Computed values

We ran DFT (LDA) on Bi₂Sb₂Te₅Se (Pm) (remark: doubtful: it includes the strain energy of another functional's geometry) and found that its ΔH_mix relative to BiSbTe₃ (R3m) and BiSbSe₃ (R3m) is 7.486 meV per atom.